Simulation summary

[r2SCAN] Ca2Ir3AgGe4 in P-4m2: E_form = -0.54 eV/atom
[r2SCAN] Sc2CoPdC in P4/mmm: E_form = -0.59 eV/atom
[r2SCAN] Ca4Cu2Au5 in P2/m, no. 10: E_form = -0.61 eV/atom
[r2SCAN] Yb2ZnOsO6 in C2/m, no. 12: E_form = -2.32 eV/atom